compound, case, method, remark, initial-state chemical shift of the Ga 1s binding energy from its mean in the defect-free film [eV], initial-state Ga 1s core-level binding energy shift relative to the same atom in the defect-free structure [eV]
amorphous Ga-Zn oxide (Ga:Zn = 2:1), "Ga atom (bonded to 4 O; 3.64 Å from the defect) at interstitial H (charge -1; as a hydroxyl; nearest metals Ga at 2.5 Å, Ga at 2.5 Å, Zn at 2.6 Å, Zn at 2.7 Å and Ga at 3.1 Å)", r2SCAN, "not checked against measurements; a learned potential made the glass; metals trap two of the electrons, and in HSE06 such forms are almost never as stable as charge +1; includes a lasting rearrangement of the glass; without the cell's charged background, about 0.2 eV higher per unit of positive charge; with the core hole its sign may differ", -0.06, 0.12
a-InGaZnO4 obtained at a quenching rate of 270 K ps⁻¹, "Ga atom (bonded to 4 O; 3.11 Å from the defect) at an O vacancy holding one H (charge +1; as H on metal; the missing O was bonded to 1 In and 2 Zn; nearest metals Zn at 1.8 Å, In at 2.2 Å, Zn at 2.3 Å, In at 2.8 Å and Ga at 3.1 Å)", r2SCAN, "not checked against measurements; a learned potential made the glass; includes a lasting rearrangement of the glass; without the cell's charged background, about 0.2 eV higher per unit of positive charge; with the core hole its sign may differ", 0.01, 0.51
amorphous Ga2O3 (a-Ga2O3), "Ga atom (bonded to 4 O; to 5 O without the defect; 2.30 Å from the defect) at an O vacancy (charge +2; the missing O was bonded to 3 Ga; nearest metals Ga at 2.1 Å, Ga at 2.1 Å, Ga at 2.3 Å, Ga at 2.7 Å and Ga at 3.1 Å)", r2SCAN, "not checked against measurements; a learned potential made the glass; without the cell's charged background, about 0.2 eV higher per unit of positive charge; with the core hole its sign may differ", 0.34, 0.41
non-crystalline In–Ga–Zn oxide with [In]:[Ga]:[Zn] = 1:3:2, "Ga atom (bonded to 4 O; 2.74 Å from the defect) at an O vacancy (charge 0; the missing O was bonded to 2 In and 1 Ga; nearest metals Ga at 1.6 Å, In at 1.7 Å, In at 2.2 Å, Zn at 2.7 Å and Ga at 2.7 Å)", r2SCAN, not checked against measurements; a learned potential made the glass; with the core hole its sign may differ, -0.18, -0.07
non-crystalline In–Ga–Zn oxide with [In]:[Ga]:[Zn] = 1:2:1, "Ga atom (bonded to 4 O; 3.46 Å from the defect) at an O vacancy holding two H (charge 0; as two H on metals; the missing O was bonded to 1 In, 2 Ga and 1 Zn; nearest metals Ga at 1.8 Å, Ga at 2.1 Å, In at 2.1 Å, Zn at 2.6 Å and Zn at 3.6 Å)", r2SCAN, not checked against measurements; a learned potential made the glass; with the core hole its sign may differ, -0.06, 0.05
amorphous InGaO_x (In/Ga = 1/1), "Ga atom (bonded to 4 O; 2.54 Å from the defect) at an O vacancy holding one H (charge -1; as H on metal; the missing O was bonded to 1 In and 2 Ga; nearest metals In at 1.5 Å, Ga at 1.7 Å, Ga at 2.7 Å, Ga at 3.5 Å and In at 3.7 Å)", r2SCAN, "not checked against measurements; a learned potential made the glass; metals trap two of the electrons, and in HSE06 such forms are almost never as stable as charge +1; without the cell's charged background, about 0.2 eV higher per unit of positive charge; with the core hole its sign may differ", -0.15, -0.22